compound	space group	case	method	remark	result
hexagonal Nb₃S₄	#176	Ag_Nb defect, site fraction 1/12	optB88-vdW	-	density of states within about 0.4 eV of the Fermi energy 0.415 states/eV per atom
CsCuF3	P4/mbm	(101) surface, 11.7 Å film	vdW-DF-cx	doubtful	E_vac − EF 5.5 eV
rhombohedral In₃Al₂N₅	#166	neutral V_N defect (site 1 of 3), 70-atom cell, chemical potentials of the pure elements	PET-OMat-S (machine-learned potential)	-	defect formation enthalpy ΔHf 1.6 eV
triclinic Ba₃Au₈Sn₃	#2	Al_Sn defect (5-fold site), site fraction 1/6	r²SCAN	-	substitution energy E_sub -0.2 eV
tetragonal BaY₂Ag₃(110) slab	#123	film 5.2 angstroms in thickness	EV93	-	E_vac − EF 2.4 eV
trigonal RbHgGaF₆	#149	neutral V_F defect, supercell of 27 atoms	HSE	-	computed max. energy gap near EF 2.789 eV; computed ε(lowest unoccupied) − ε(highest occupied) 1.405 eV; total spin moment ms of the cell 1 Bohr magnetons; maximum site-projected spin moment 0.315 Bohr magnetons
α-TeVO₄(001) slab	#14	film 18.1 angstroms in thickness	HSE12	-	electron affinity χ 3.9 eV
Pd₈Au₃	-	(100) film, thickness ≈ 8 Å, indexed as {510} in the underlying cubic cell, Pt substituted for the outermost Pd	OFR2	-	E_vac − EF 5.2 eV
trigonal In₄P₃As	#156	neutral P_As defect, 32-atom cell, chemical potentials of the pure elements	r²SCAN	-	defect formation enthalpy ΔHf 0.0 eV
tetragonal Pb₂SeTe(110) slab	#141	film 8.9 angstroms in thickness	HSE	-	mean nearest-neighbour (NN) spacing 2.906 angstrom; film thickness (nucleus to nucleus) 7.122 angstrom; shortest interatomic contact 2.853 angstrom
Al3B2N4P	Imm2	-	LAK	-	density of states within about 0.4 eV of the Fermi energy 0.083 states/eV per atom
Nb10FeCo	I4/mmm	-	PET-OMat-S (machine-learned potential)	-	volume per atom 17 Å^3/atom